Calculated properties

MACE-MPA-0 (machine-learned potential) run on Mg3Cd3Se2Te4 in P3m1, -0.5% biaxial strain in the (0001) plane finished: E(ε) − E(0) = 0.333 meV/atom, mean biaxial stress (tension positive) = -0.324 GPa